Compound; Space group; System; Functional; Remark; Result
pair of neutral La and W atoms in vacuum; -; lowest-energy electronic solution found, classical scattering integral over the repulsive part of the pair potential, energy as ECM; scalar-relativistic MP2; "not checked against measurements; far from CCSD(T), as second order isn't enough"; momentum-transfer cross section at 100 eV 5.49 Å²
substitutional Al on the Ti site in the TiN(111)/m-HfO₂(001)/TiN(111) metal–insulator–metal stack; -; 6.3×10¹³ cm⁻² in the electrode's outermost atomic plane at interface 1, on a site with bonds to 1 Hf, 3 N and 1 O; r²SCAN; one site in one model; "length of the shortest bond formed by the Al atom, with N 1.99 angstrom; Bader effective charge of the Al atom (negative = electrons gained) 1.34 e"
NH₂ adsorbed on the clean anatase TiO₂(101) surface; -; associative (non-dissociative) adsorption at 0.86 nm⁻²; RPBE-D3//r2SCAN+rVV10; not checked against measurements; E_slab+ads − E_slab − E_ads,free -0.91 eV
wurtzite GaN alloyed with Y at 8.33% of the cation sites; -; (0001) thin film under +1% biaxial strain, one quasirandom Ga₄₄Y₄N₄₈ supercell, monodomain state; r2SCAN+rVV10; this method missed its lab check; clamped-film piezoelectric coefficient d33,f along the film normal 4.03 pm/V
a Wulff-shaped particle of cubic (Fm-3m) HfO2; -; bare, from bulk and surface energies alone; LDA on r2SCAN+rVV10 geometries; "the same calculation in r2SCAN+rVV10 missed its lab check; rests on films that keep their phase only while their symmetry is held"; equivalent sphere diameter below which it is more stable than the monoclinic (P21/c) phase (at that phase's density) 2.0 nm
gas-phase ligand exchange between BCl₃ and AlI₃ to form BCl₂I and AlClI₂; -; -; PBE0-D3(BJ)//ωB97X-D3(BJ); not checked against measurements; ΔH_rxn at 298 K 20.2 kJ mol⁻¹
Mo; Im3̄m; cleavage on the (211) plane, bulk interplanar distance at the cut d = 1.29 Å; r²SCAN; -; "rigid decohesion energy at an opening of 0.15 Å 0.161 J/m²; rigid decohesion energy at an opening of 0.3 Å 0.548 J/m²; rigid decohesion energy at an opening of 0.45 Å 1.064 J/m²; rigid decohesion energy at an opening of 0.6 Å 1.639 J/m²; rigid decohesion energy at an opening of 0.66 Å 1.875 J/m²; rigid decohesion energy at an opening of 0.8 Å 2.423 J/m²"
tetragonal (P42/nmc) ZrO2 with Sr on 3.12% of the cation sites and Ta on 6.25% of the cation sites; -; stress-free, one quasi-random Zr29Ta2SrO64 cell; LDA; not checked against measurements; "shortest axis of the pseudocubic unit cell 5.048 angstrom; intermediate-length cell edge in the pseudocubic setting 5.049 angstrom; long-axis lattice parameter of the pseudocubic cell 5.112 angstrom"
bare amorphous InGaZnO4; -; "N atom (bonded to H and 2 C, and to Zn of the surface; donating an H bond to O) of intact adsorbed HNMe2, coverage 0.86 per nm²"; r2SCAN on r2SCAN+rVV10 geometries; one small patch, and a learned potential made the glass; "ground-state Bader charge of N -1.21 e; final-state Bader charge of N, including the core-hole charge -1.21 e; adsorbate's uptake of Bader electrons in response to core ionisation (overstates the charge transfer) 0.22"
amorphous InSnO_x with In/Sn = 9/1 (atomic ratio); -; -; r²SCAN; "a learned potential made the glass; not checked against measurements; sensitive to soft modes"; ionic part of the static dielectric constant 13.4
MgO with the sodium chloride structure; -; (001)-oriented film under -2% biaxial strain, space group I4/mmm; r2SCAN+rVV10; not checked against measurements; "mean bond distance around Mg 2.071 angstrom; shortest Mg–X bond (X = any bonded atom) 2.052 angstrom; ECoN(Mg) 6; maximum displacement d_max of Mg from its ideal site 0.00 angstrom; maximum displacement d_max of O from its ideal site 0.00 angstrom"
amorphous oxide with a metal composition of In:Ga:Zn = 5:1:3; -; "O atom (bonded to 2 In and 2 Zn; 2.83 Å from the defect) at an O vacancy holding two H (charge +2; as one H on metal and a hydroxyl; the missing O was bonded to 3 In and 1 Ga; nearest metals Ga at 1.8 Å, In at 2.3 Å, In at 2.3 Å, In at 2.3 Å and In at 3.5 Å)"; r²SCAN; "not checked against measurements; a learned potential made the glass; without the cell's charged background, about 0.2 eV higher per unit of positive charge; with the core hole its sign may differ"; "initial-state O 1s core-level binding energy shift relative to the O average in the defect-free film 0.15 eV; defect-induced initial-state shift in the O 1s binding energy of the same atom 0.15 eV"
H–Si bond scission of SiH* to H* + Si* over Cu(111); -; -; r2SCAN+rVV10//rev-vdW-DF2; not checked against measurements; energy of reaction with all species adsorbed separately 0.19 eV
water interstitial (H2O or 2 OH) in amorphous In-Ga-Zn oxide of atomic ratio In:Ga:Zn = 1:4:1; -; at a site beside a void where it rests at charge 0 as two hydroxyls, with O bonded to Ga at 1.84 Å, Zn at 2.09 Å, and O bonded to In at 2.21 Å, In at 2.26 Å, In at 2.44 Å, Fermi level at the conduction band minimum, against water vapour; HSE06 (relaxed in HSE06); "a learned potential made the glass; not checked against measurements, and a related check on crystals missed; without dispersion; one site in one model"; formation energy of the defect in the 0 charge state -0.92 eV
amorphous In-Ga mixed oxide with a molar In-to-Ga ratio of 3:1; -; "In atom (with a share of the trapped electrons; neighbours O at 2.11, 2.15 and 2.17 Å; nearest metal In at 2.71 Å; 2.01 Å from the defect) at an O vacancy holding one H (charge -1; as H on metal; the missing O was bonded to 2 In and 1 Ga; nearest metals In at 2.0 Å, In at 2.0 Å, In at 3.4 Å, In at 3.4 Å and In at 3.5 Å)"; r²SCAN; "such values missed their lab check, which had only other elements; a learned potential made the glass; metals trap two of the electrons, and in HSE06 such forms are almost never as stable as charge +1"; "¹¹⁵In NQCC (C_Q) -471 MHz; electric-field-gradient (EFG) asymmetry η 0.06"
clean C54-TiSi₂(001); -; "C atom (bonded to H, 2 C and Mg; one of 6 alike) of intact adsorbed MgCp2, 0.64 nm⁻² coverage"; PBEsol ΔSCF on r2SCAN+rVV10 geometries; "not checked against measurements; the thin slab distorts; the surface is metastable, as it has a lower form; partly dissociated, with a bond stretched by over 18%; a charge-transfer final state, so the main line may lie higher"; core-level C 1s binding-energy shift (relative to C bonded to H, 2 C and Mg in gaseous MgCp2, after adding the adsorbate-free surface's work function) -1.49 eV
amorphous In-Ga-Zn oxide (In:Ga:Zn = 1:2:1); -; "Zn atom (neighbours O at 1.94, 2.01, 2.05 and 2.19 Å; H at 1.78 Å; nearest metal Ga at 2.90 Å; 1.78 Å from the defect) at interstitial H (charge 0; as H on metal; nearest metals Zn at 1.8 Å, Ga at 2.2 Å, In at 3.2 Å, In at 3.3 Å and Ga at 3.3 Å)"; r²SCAN; "a learned potential made the glass; the structure isn't a minimum in HSE06; this form is never the stable one in HSE06"; "integrated s spin density within the atom's PAW sphere -0.011 electrons; p component of the local spin magnetization in the PAW sphere 0.005 electrons; nd↑ − nd↓ in the atom's PAW sphere 0.055 electrons"
pre-reaction complex of the gas-phase oxidative addition Ru(C₆H₆) + HI → RuH(C₆H₆)I; -; total spin 1; PW6B95-D3(BJ)//ωB97X-D3(BJ) (ωB97X-V for some structures); not checked against measurements; ΔH(298 K) relative to separated reactants -73.0 kJ mol⁻¹
dissociative ionization of gaseous VO₂Cl into VO₂ + Cl⁺ + 2 e⁻ by electron impact; -; -; PBE0-D3(BJ)//ωB97X-D3(BJ); not checked against measurements; thermochemical reaction threshold ΔE(0 K) 17.14 eV
dissociation of adsorbed C₂H₂ into 2 adsorbed CH on the Si-terminated NbSi₂(101̄2) surface; -; -; harmonic transition-state theory on RPBE//rev-vdW-DF2; -; "log10(k1/s⁻¹), forward step, T = 200 °C 4.0; log10(k1/s⁻¹), forward step, T = 300 °C 5.6; log10(k1/s⁻¹), forward step, T = 400 °C 6.8; log10 kb (s⁻¹ per site, unit coverages) at 300 °C 3.3; log10 γ at 300 °C, γ = reaction probability per gas-surface collision 0.0"
pristine Co(0001); -; "reaction Hf(NMe2)4 → C8H23HfN4* + H* (by C-H scission; Hf(NMe2)4 = tetrakis(dimethylamido)hafnium) at a full inhibitor layer of acetic acid (bound by AcOH → C2H3O2* + ½ H2; 6.8 per nm²), 1.47 nm² surface unit cell, gas-phase pressure of 10 Pa"; transition-state theory on rev-vdW-DF2//r2SCAN+rVV10; "not checked against measurements; a product has no bond to the surface, and might desorb; the inhibitors move aside, over an unknown barrier; with estimated vibrations"; log10 of the reverse rate constant in s⁻¹ at 250 °C 4.3
InGaZnO4 (R3m) with Al on 11.1% of the Ga sites (1.4×10²¹ cm⁻³); -; crystal with Ga and Zn in separate layers, periodic array of neutral dopants, at the undoped r2SCAN lattice, no spin-orbit coupling; TASK on r2SCAN geometries; not checked against measurements; "change in VBM energy due to doping, with the host atom cores as reference -0.004 eV; Bloch spectral weight of the VB edge 99 %; aluminum character of the valence band edge 0.1 %; doping-induced conduction band edge shift (aligned at the host cores) 0.059 eV; unfolded weight at the conduction band edge Ec 100 %; proportion of the CBM wavefunction residing on Al 0.8 %"
overlayer of N atoms on the mixed Mo/Si termination of tetragonal MoSi₂(110); -; lateral cell area: 1.25 nm²; optB88-vdW//rev-vdW-DF2; "not checked against measurements; the surface itself rearranges; lies above a mixture of thinner and denser layers in rev-vdW-DF2; may be far too high, as forms that rebuild the surface were set aside"; average formation energy per adsorbate at a coverage of 12.8 nm⁻², relative to gas-phase N₂ -0.47 eV
loss of Cl⁻ from gaseous IrCl₃(NH₂)⁻ to give IrCl₂(NH₂); -; -; ωB97M-V//ωB97X-D3(BJ); "not checked against measurements; a ground state's spin is unsure"; energy of dissociation at 0 K 2.72 eV